Calculated properties

* rhombohedral TiMgN2 (R-3m): DFT (r2SCAN) volumetric mass density 4.26 g/cm³, energy relative to the most stable decomposition products -119 meV atom⁻¹, cohesive energy (E_coh) 5.56 eV per atom
* AlSi3N5 (Cmc21): DFT (r2SCAN) magnetic moment per atom 0.00 Bohr magnetons per atom
* monoclinic CdMgGe2As2P2 (C2), light: sun, lifetime: 1, gap: HSE06, bands: semilocal: HSE06, with r²SCAN's spin-orbit correction calculated absorber band gap in the cell 1.65 eV
* monoclinic AgLa (P21/m), without spin polarization: DFT (r2SCAN) formation energy from the elements -0.26 eV per atom
* tetragonal YSbSe (112) (P4/nmm): r²SCAN+D4 work function Φ 4.10 eV
* monoclinic WIrAu2Se6 (P21/m): r²SCAN+rVV10 volumetric mass density 9.49 g/cm³, energy relative to the most stable decomposition products 95 meV atom⁻¹, cohesive energy (E_coh) 4.25 eV per atom, N(E_F) 0.09 per eV per atom
* orthorhombic Y2Ge3N4 (P2221): DFT (r2SCAN) V/N 14.9 Å3/atom
* orthorhombic Sn4As2Se (Cmcm): r²SCAN+rVV10 volumetric mass density 6.54 g/cm³, energy relative to the most stable decomposition products 34 meV atom⁻¹, cohesive energy (E_coh) 3.40 eV per atom, N(E_F) 0.31 per eV per atom
* MgMnSiO4 (Pnma): r²SCAN+U+rVV10 calculated band gap E_g 3.51 eV
* cubic barium iodide (Fm-3m): DFT (r2SCAN) magnetic moment per atom 0.00 Bohr magnetons per atom
* monoclinic Mo9Si (P21/c): DFT (r2SCAN) V/N 15.3 Å3/atom
* Cs2PbSn (C2/c): hybrid DFT (HSE06) calculated band gap E_g 1.32 eV
* monoclinic AuZrMg2 (C2/m): DFT (r2SCAN) V/N 20.9 Å3/atom
* orthorhombic CuPd3V4 (C222): DFT (r2SCAN) volumetric mass density 8.70 g/cm³, energy relative to the most stable decomposition products 100 meV atom⁻¹, cohesive energy (E_coh) 4.47 eV per atom, N(E_F) 0.51 per eV per atom
* LiBH4 (Pnma): hybrid DFT (HSE06) calculated min. direct gap 8.43 eV
* K5Ag8TbF32 (P422), (110) surface: DFT (r2SCAN) surface energy σ 0.42 J/m^2
* tetragonal SnMn2 (P4/nmm): r²SCAN+rVV10 volumetric mass density 6.85 g/cm³, cohesive energy (E_coh) 3.52 eV per atom, N(E_F) 0.345 per eV per atom
* monoclinic Ru3O8 (P21/c): DFT (r2SCAN) modulus of elasticity in shear 66 GPa, Young's modulus 167 GPa
* orthorhombic SnGeS3 (Pnma): rev-vdW-DF2 magnetic moment per atom 0.00 Bohr magnetons per atom
* hexagonal boron nitride (P63/mmc): DFT (r2SCAN) bulk modulus B 130 GPa; vs expt.: bulk modulus 36.7 GPa (h-BN)
* Zn2InN (R-3m): DFT (r2SCAN) calculated band gap E_g 0.00 eV
* Cr2ZrGeTe6 (Fdd2): r²SCAN+rVV10 volumetric mass density 6.13 g/cm³, energy relative to the most stable decomposition products 80 meV atom⁻¹, cohesive energy (E_coh) 3.74 eV per atom
* monoclinic NiBi2O5 (C2/c): r²SCAN+U+rVV10 volumetric mass density 8.19 g/cm³, energy relative to the most stable decomposition products 44 meV atom⁻¹
* NiSn2Te3 (P4/mmm): r²SCAN+rVV10 formation energy from the elements -0.03 eV per atom
* orthorhombic GaRh2As (Pmn21): DFT (r2SCAN) magnetic moment per atom 0.00 Bohr magnetons per atom
* monoclinic AuFeSi2 (P2/c): DFT (r2SCAN) magnetic moment per atom 0.00 Bohr magnetons per atom
* tetragonal Mn2Be2Zn9As2Te10 (P42/nmc): r²SCAN+rVV10 magnetic moment per atom 0.00 Bohr magnetons per atom
* Ga7Ge2 (C2/m): DFT (r2SCAN) volumetric mass density 5.80 g/cm³, cohesive energy (E_coh) 3.03 eV per atom, N(E_F) 0.167 per eV per atom
* rhombohedral Sr7SnB6O18 (R-3): the RPA on formation and cohesion (on r²SCAN's orbitals) (remark: from white Sn) formation energy from exact exchange plus RPA correlation (EXX+RPA) -3.00 eV per atom
* hexagonal SrMnC2O6 (P63/mmc): r²SCAN+U formation energy from the elements -1.88 eV per atom
* hexagonal NbLaGe3 (P63/mmc): DFT (r2SCAN) calculated band gap E_g 0.00 eV
* gamma-pentaniobium trisilicide: DFT (r2SCAN) volumetric mass density 7.02 g/cm³, energy relative to the most stable decomposition products 107 meV atom⁻¹, cohesive energy (E_coh) 6.40 eV per atom, N(E_F) 0.51 per eV per atom; vs expt.: density 7.05 g/cm³ (hexagonal, stabilized by carbon, nitrogen and boron)